| compound | space group | system | functional | remark | result | experiment |
|---|---|---|---|---|---|---|
| intermetallic ScCr₂Zn | C2 | - | r2SCAN | - | calculated density 5.16 g cm⁻³; E_hull (compound itself excluded from the hull) 240 meV/atom; energy of cohesion 3.08 eV/atom; N(E_F) 0.39 per eV per atom | - |
| strontium vanadium molybdenum germanide (Sr₃V₂MoGe₃) | P2₁/c | - | r2SCAN | the magnetic order is undecided | net spin moment 0.14 Bohr magnetons per atom | - |
| Mg3Zn2O5 | Cmc21 | - | r2SCAN | - | net spin moment 0.00 Bohr magnetons per atom | - |
| magnesium niobium nitride (Mg₂NbN₃) | R3c | - | DD-r2SCANH with spin-orbit coupling | - | DD-r2SCANH minimum direct gap minus fundamental gap 0.17 eV | - |
| copper niobium telluride (Cu₃NbTe₄) | P-42m | - | HSE06 | - | computed minimum direct band gap 1.43 eV; computed band gap with SOC 1.12 eV | - |
| lithium manganese cobalt germanide (LiMnCoGe) | F-43m | - | r2SCAN | - | net spin moment 0.75 Bohr magnetons per atom | - |
| ZnInMoO4 | Imma | - | r2SCAN+U | - | shear modulus 43 GPa; Young's modulus 119 GPa | - |
| copper zinc sulfide (Cu₂Zn₃S₄) | Cmm2 | - | r2SCAN+rVV10 | - | net spin moment 0.00 Bohr magnetons per atom | - |
| YBiSe3 | P21/m | no spin | r2SCAN+rVV10 | - | calculated density 6.57 g cm⁻³; energy of cohesion 4.25 eV/atom | - |
| lanthanum manganese fluoride (LaMnF₆) | P-1 | - | r2SCAN+U | - | computed energy band gap 1.83 eV | - |
| magnesium telluride | P6₃/mmc | - | r2SCAN+rVV10 | - | calculated density 4.01 g cm⁻³; E_hull (compound itself excluded from the hull) 85 meV/atom; energy of cohesion 3.10 eV/atom | MgTe (phase not stated): cohesive energy 2.86 eV per atom (heats of formation); MgTe (wurtzite, P63mc): density 3.85 g/cm³ |
| bismuth protactinium sulfide (BiPaS₄) | Pmc2₁ | (010) facet | r2SCAN+rVV10 | - | specific surface energy 0.39 J m⁻² | - |
| potassium mercury telluride (K₂HgTe₂) | I-42d | - | r2SCAN+rVV10 | - | net spin moment 0.00 Bohr magnetons per atom | - |
| intermetallic Fe₃GaAl₂ | C2/m | - | r2SCAN | - | maximum atomic magnetic moment μ_max 2.52 μB; spontaneous magnetization 0.00 T; Fermi-level spin polarization magnitude 0.00 %; energy of the lowest non-ferromagnetic order relative to the ferromagnetic state -127.1 meV per magnetic atom | - |
| sodium ytterbium magnesium sulfide (Na₂YbMgS₃) | Pnma | (102) facet | r2SCAN | perhaps lowered by a distortion | specific surface energy 0.71 J m⁻² | - |
| SrTmCuFeO₅ | P4mm | - | r2SCAN+U | - | cell volume per atom 12.2 A^3/atom | - |